First-principles data

r2SCAN+rVV10 predicts that MoCl5 adsorbed on native copper oxide modeled as Cu2O(100) with 5.6 bridging OH nm⁻² (1.43 nm² surface unit cell) (remark: an electron probably moves on adsorption; includes a rearrangement of the surface) has a closest approach of the molecule's Mo to any surface O atom of 2.02 Å, a closest approach of the molecule's Cl to any surface Cu atom of 2.34 Å, a closest approach of the molecule's Cl to any surface H atom of 2.41 Å, a percentage elongation of the most stretched Mo-Cl bond of the adsorbate of 8 % and a q_Bader of the adsorbed molecule of -0.99 e.